Calculated properties

When InGaZnO4 (R-3m) is measured, the band gap is 3.5 eV (single crystal).
Q: What does GGA-PBE give for InGaZnO4 in R3m?
A: The theoretical electronic band gap is 1.3 eV.

Q: What does r2SCAN meta-GGA give for Sn4Ge7Si in P3m1?
A: The lattice parameter along the a axis is 4.201 Å, the lattice constant c is 20.83 Å, the D_calc is 5.275 g cm⁻³, the average distance from each atom to its closest neighbor is 2.526 Å, the shortest Sn–neighbor distance in the first coordination shell is 2.588 Å and the largest Sn–ligand distance in the first coordination shell is 2.836 Å.

Q: What does GGA-PBEsol give for TiNbW2Co8 in P3m1 (+2.25% biaxial strain in the (11-20) plane)?
A: The lattice parameter along the a axis is 4.705 Å, the lattice constant c is 7.728 Å, the D_calc is 11.20 g cm⁻³, the average distance from each atom to its closest neighbor is 2.428 Å, the shortest Ti–neighbor distance in the first coordination shell is 2.699 Å and the largest Ti–ligand distance in the first coordination shell is 2.918 Å.

Q: What does GGA-PBE give for Cd2AsI in R3m (remark: doubtful: it includes the strain energy of another functional's geometry)?
A: The formation enthalpy is -0.3 eV atom⁻¹.